Computed values

Task: estimate the PBEsol result for Al2InGaTe2Se2 (C2).
Answer: energy of formation -0.32 eV per atom

Task: estimate the PBEsol result for Ga3AlSb4 (P3m1).
Answer: energy of formation -0.12 eV per atom

Q: What does LDA give for InAl₂P₃ (indium aluminum phosphide) (P3m1, No. 156) (remark: doubtful: it includes the strain energy of another functional's geometry)?
A: The energy of formation is -0.44 eV per atom.

Task: estimate the PBE result for a sheet of BiSbTe3 (P2/m) (1 layer) (remark: doubtful: it includes the strain energy of another functional's geometry).
Answer: energy of formation -0.16 eV per atom

Q: What does PBE give for Na₂O₆IBr (P2₁, No. 4) (remark: doubtful: it includes the strain energy of another functional's geometry)?
A: The energy of formation is -0.73 eV per atom.

Task: estimate the MACE-MPA-0 (machine-learned potential) result for Y₂PBrCl₂ (Pmmm, No. 47).
Answer: energy of formation -1.79 eV per atom

Q: What does PW91 give for YSc₄N₅ (yttrium scandium nitride) (I4/mmm, No. 139) (remark: doubtful: it includes the strain energy of another functional's geometry)?
A: The energy of formation is -2.12 eV per atom.

Task: estimate the SevenNet-0 (machine-learned potential) result for CsRbSnBrCl₅ (Imm2, No. 44).
Answer: energy of formation -1.56 eV per atom

Task: estimate the SevenNet-0 (machine-learned potential) result for TiMoGe₂Si₂ (F222, No. 22).
Answer: energy of formation -0.43 eV per atom

Q: What does PBE give for Ta3WMo2 (Amm2) (remark: doubtful: it includes the strain energy of another functional's geometry)?
A: The energy of formation is -0.09 eV per atom.

Q: What does PET-OMAD-S (machine-learned potential) give for Pb₃C₂Ge (P3m1, No. 156)?
A: The energy of formation is 1.20 eV per atom.

Task: estimate the MACE-MPA-0 (machine-learned potential) result for intermetallic PtCoAl (I4mm, No. 107).
Answer: energy of formation -0.48 eV per atom

Q: What does PBE give for AuAg3 (C2/m) (remark: doubtful: it includes the strain energy of another functional's geometry)?
A: The energy of formation is 0.03 eV per atom.

Q: What does PBEsol give for PbSiGe₃C₅ (R3m, No. 160)?
A: The energy of formation is 0.58 eV per atom.

Task: estimate the PBEsol result for intermetallic Au₄CoCuSn₂ (I4mm, No. 107).
Answer: energy of formation 0.06 eV per atom

Task: estimate the SevenNet-l3i5 (machine-learned potential) result for PtNi₂Si₆ (platinum nickel silicide) (P3̄m1, No. 164).
Answer: energy of formation -0.39 eV per atom

Task: estimate the LDA result for an atomically thin sheet of 2H-PbI₂ (1 layer) (remark: doubtful: it includes the strain energy of another functional's geometry).
Answer: energy of formation -0.91 eV per atom

Q: What does PBEsol give for an atomically thin sheet of PdTa₂S₃Se₃ (remark: doubtful: it includes the strain energy of another functional's geometry)?
A: The energy of formation is -0.77 eV per atom.

Task: estimate the PBE+D4 result for Al₄P₂AsSb (Cm, No. 8) (remark: doubtful: it includes the strain energy of another functional's geometry).
Answer: energy of formation -0.39 eV per atom

Task: estimate the SevenNet-l3i5 (machine-learned potential) result for Hf₃ZrO₈ (hafnium zirconium oxide) (P2₁, No. 4).
Answer: energy of formation -3.49 eV per atom

Q: What does PBEsol give for YRe₂SiB (Cmcm, No. 63)?
A: The energy of formation is -0.45 eV per atom.

Q: What does PET-OMat-S (machine-learned potential) give for Si3SnGe2 (Cm)?
A: The energy of formation is 0.09 eV per atom.

Q: What does LDA give for an atomically thin sheet of WRe₂S₃Se₃ (remark: doubtful: it includes the strain energy of another functional's geometry)?
A: The energy of formation is -0.46 eV per atom.

Q: What does PBE+D4 give for theta-Al₂O₃ (C2/m, No. 12) (remark: doubtful: it includes the strain energy of another functional's geometry)?
A: The energy of formation is -3.11 eV per atom.
When Al2O3 (corundum, R-3c) is measured, the formation enthalpy is -1675.7 kJ/mol (single crystal, 298.15 K, combustion calorimetry).

Q: What does PBE give for In₄Al₄P₄SbAs₃ (Cm, No. 8) (remark: doubtful: it includes the strain energy of another functional's geometry)?
A: The energy of formation is -0.33 eV per atom.

Q: What does PET-OMat-S (machine-learned potential) give for Zn₅SSe₂Te₂ (Cm, No. 8)?
A: The energy of formation is -0.61 eV per atom.

Task: estimate the PBE result for intermetallic CuSn₄AuBi₄ (C2, No. 5).
Answer: energy of formation 0.02 eV per atom

Task: estimate the BLYP result for intermetallic VCr₃ (Fm3̄m, No. 225).
Answer: energy of formation -0.04 eV per atom

Q: What does MACE-MPA-0 (machine-learned potential) give for In₄GaSb₅ (indium gallium antimonide) (Imm2, No. 44)?
A: The energy of formation is -0.12 eV per atom.

Task: estimate the LDA result for VCr₂Ta₃C₆ (vanadium chromium tantalum carbide) (P3, No. 143).
Answer: energy of formation 0.07 eV per atom

Q: What does PW91 give for GaAl₂P₃ (gallium aluminum phosphide) (Imm2, No. 44)?
A: The energy of formation is -0.60 eV per atom.

Q: What does PBEsol give for AlIn₃Sb₄ (aluminum indium antimonide) (P4̄3m, No. 215)?
A: The energy of formation is -0.08 eV per atom.